With LC-ωPBE-D3(BJ)/SMD//B3LYP-D4, we obtain for the wet-etch step in which H3PO4 and H3O⁺ in water jointly break the Si-O bond of the SiO2 cluster model Si(OSiH3)3-OH (3 further explicit waters, etchant at 1 mol/L, its parts already together, associative path) (remark: this method missed its lab check) a relative Gibbs energy of the pre-reactive complex (25 °C, separated reactants as zero) of 20.0 kJ/mol, a G_rel of the Si–O bond-forming, H-transfer transition state TS1 (25 °C, zero at separated reactants) of 53.2 kJ/mol, a free energy of the adduct intermediate relative to the isolated reactants at 25 °C of 52.0 kJ/mol and a Gibbs free energy of the product complex relative to the separated reactants at 25 °C of 4.3 kJ/mol. With ωB97M-V/SMD//B3LYP-D4, we obtain for the aqueous-phase reaction of H2O with Si(SiH3)3-SiH3 (Si cluster model) that breaks the Si-Si bond (3 further explicit waters, in pure water, direct path with no adduct) (remark: this method missed its lab check) a relative Gibbs energy of the pre-reactive complex (25 °C, separated reactants as zero) of 21.3 kJ/mol, a relative Gibbs free energy of transition state 1 at 25 °C (Si–O bond making, Si–Si bond breaking and H transfer, separated reactants = 0) of 155.4 kJ/mol, a Gibbs free energy of the intermediate (bond cleaved, new group on the central atom) relative to the separated reactants at 25 °C of 141.0 kJ/mol and a Gibbs free energy of the product complex relative to the separated reactants at 25 °C of -18.6 kJ/mol. With LC-ωPBE-D3(BJ)/SMD//B3LYP-D4, we obtain for the aqueous cleavage of the Si-N bond of Si(NHSiH3)2F-NHSiH3 (a cluster model of silicon nitride) by H3PO4 with H3O⁺ (3 further explicit waters, etchant at 1 mol/L, its parts already together, associative path) (remark: this method missed its lab check) a relative Gibbs energy of the pre-reactive complex (25 °C, separated reactants as zero) of 7.0 kJ/mol, a Gibbs free energy change at 25 °C from the separated reactants to transition state 1 (Si-O bond-forming step) of 17.8 kJ/mol, a free energy of the adduct intermediate relative to the isolated reactants at 25 °C of -17.2 kJ/mol, a Gibbs free energy of TS2 (Si–N bond cleavage) relative to the separated reactants at 25 °C of 0.7 kJ/mol and a Gibbs free energy of the product complex relative to the separated reactants at 25 °C of -46.3 kJ/mol. With r2SCAN-D4/SMD//B3LYP-D4, we obtain for the splitting of Si(OH)2F-OH at its Si-O bond by H3PO4 with water as the solvent (3 further explicit waters, etchant at 1 mol/L, associative path) (remark: this method missed its lab check) a relative Gibbs energy of the pre-reactive complex (25 °C, separated reactants as zero) of 5.8 kJ/mol, a Gibbs free energy change at 25 °C from the separated reactants to transition state 1 (Si-O bond-forming step) of 31.4 kJ/mol, a ΔG of the first intermediate (adduct) vs. separated reactants at 25 °C of 17.1 kJ/mol, a ΔG(separated reactants → adduct Int2) at 25 °C of 28.7 kJ/mol, a Gibbs free energy change from the isolated reactants to transition state 3 (silicon–oxygen bond scission) at 25 °C of 37.5 kJ/mol and a Gibbs free energy of the product complex relative to the separated reactants at 25 °C of 6.8 kJ/mol.